DFT results

compound  symmetry  system  functional  mean screening shift of O 1s [eV]
reidite-type hafnium silicate  -  element: O  r²SCAN  2.23
BaLa₂NiO₅  P4̄2₁m  element: O  r²SCAN  1.10